random fcc Cu<sub>0.75</sub>Pt<sub>0.25</sub> solid solution / r2SCAN / average net atomic charge of Pt from Bader analysis: -0.52 e / average net atomic charge of Cu from Bader analysis: 0.17 e